Simulation summary

compound; space group; theory; result
monoclinic Y2SnSe4; C2/m; BLYP; ΔEf -1.52 eV/atom
rhombohedral Ru2Pt3; R-3m; DFT-PBEsol; "C33 484.2 GPa; C44 78.33 GPa; Poisson's ratio (Hill) 0.325; isotropic aggregate VP 5.061 km s⁻¹; shear sound speed (polycrystalline) 2.576 km s⁻¹; θD from the mean sound velocity 353.5 K"
TlCaRhI6; P312; DFT (r2SCAN); volume 41.1 Å^3/atom
orthorhombic YMoN3; Cmcm; PET-OMAD-S (machine-learned potential); bulk elastic modulus 152 GPa